Within WC, anti-CdI2-type Ta2C ([11-20]–[1-100] shear strain: +1.2%) is found to have an electronic DOS in a window of about ±0.2 eV centered on the Fermi energy of 0.246 states/eV per atom.
Within optB88-vdW, Sn3Ge2C in I-4m2, #119 is found to have an electronic DOS in a window of about ±0.2 eV centered on the Fermi energy of 0.125 states/eV per atom.
Within HSE06 hybrid DFT, ZrV2C2 in R-3m is found to have an electronic DOS in a window of about ±0.2 eV centered on the Fermi energy of 0.247 states/eV per atom, a VRH shear modulus G of 120.7 GPa, an E_VRH of 308.8 GPa, a C11 of 456.0 GPa, a C12 of 108.3 GPa and a C13 of 129.7 GPa.
Within HSE06 hybrid DFT, BaPdSiGe2 in I4mm, #107 is found to have an electronic DOS in a window of about ±0.2 eV centered on the Fermi energy of 0.334 states/eV per atom.
Within LDA (VWN), CaPd3B in P4mm, #99 is found to have an electronic DOS in a window of about ±0.2 eV centered on the Fermi energy of 0.361 states/eV per atom.
Within AM05, Zr2Ti2GeSi in P4mm, #99 (biaxially strained by +2% in the (001) plane, cell otherwise fixed) is found to have an electronic DOS in a window of about ±0.2 eV centered on the Fermi energy of 0.890 states/eV per atom, a strain-induced change in total energy of 13.64 meV atom⁻¹ and an average of the two in-plane principal stresses (tension taken as positive) of 5.850 GPa.
Within HSEsol, hcp Ba in P63/mmc, #194 (initial space group Cmcm) is found to have an electronic DOS in a window of about ±0.2 eV centered on the Fermi energy of 1.150 states/eV per atom.
Ti2NbCu in Fm-3m, #225 was studied in HSE06 hybrid DFT, where its electronic DOS in a window of about ±0.2 eV centered on the Fermi energy equals 0.786 states/eV per atom, its average Fermi velocity equals 3.032 10⁵ m/s, its VRH shear modulus G equals 57.77 GPa, its E_VRH equals 152.5 GPa, its C11 equals 210.5 GPa and its C12 equals 106.0 GPa.
Within r2SCAN+SOC, LaPtP in P63/mmc, #194 is found to have an electronic DOS in a window of about ±0.2 eV centered on the Fermi energy of 0.365 states/eV per atom.
Experimentally, unstrained TiN (Fm-3m) has a plasma energy of 7 eV. Within optPBE-vdW, rock-salt TiN in Fm-3m (+1.5% biaxial strain in the (001) plane) is found to have an electronic DOS in a window of about ±0.2 eV centered on the Fermi energy of 0.455 states/eV per atom, an average Fermi velocity of 6.569 10⁵ m/s, a ħω_p (directional average) of 7.337 eV, an unscreened plasma energy in the basal plane of 7.264 eV, a bare c-axis plasma frequency ω_p,c of 7.481 eV and an orientation-averaged ρλ product of 6.231 10⁻¹⁶ Ω m².
L21 MnFe2Ga was studied in DFT-LDA (remark: not the ground state), where its electronic DOS in a window of about ±0.2 eV centered on the Fermi energy equals 0.553 states/eV per atom, its average Fermi velocity equals 1.325 10⁵ m/s, its near-E_F spin polarization equals 77.19 % and its maximum site-projected spin moment equals 2.126 μ_B.
Within HSE12s+SOC, Nb2N in P63/mmc, #194 (lattice parameters set to Mo2N values) is found to have an electronic DOS in a window of about ±0.2 eV centered on the Fermi energy of 0.376 states/eV per atom.
Within AM05, YScCS in P-3m1, #164 is found to have an electronic DOS in a window of about ±0.2 eV centered on the Fermi energy of 0.079 states/eV per atom.
Within WC, MgZr3Ti2 in P4/mmm, #123 is found to have an electronic DOS in a window of about ±0.2 eV centered on the Fermi energy of 1.102 states/eV per atom.
Within DFT-LDA, B2 NiMn is found to have an electronic DOS in a window of about ±0.2 eV centered on the Fermi energy of 0.794 states/eV per atom, an average Fermi velocity of 3.279 10⁵ m/s, a near-E_F spin polarization of -64.99 % and a maximum site-projected spin moment of 3.350 μ_B.
Ti3WRu2 in P4/mmm, #123 was studied in r2SCAN meta-GGA, where its electronic DOS in a window of about ±0.2 eV centered on the Fermi energy equals 0.565 states/eV per atom, its ħω_p (directional average) equals 5.599 eV, its unscreened plasma energy in the basal plane equals 6.001 eV, its bare c-axis plasma frequency ω_p,c equals 4.692 eV, its orientation-averaged ρλ product equals 9.609 10⁻¹⁶ Ω m² and its ab-plane ρ × λ equals 8.242 10⁻¹⁶ Ω m².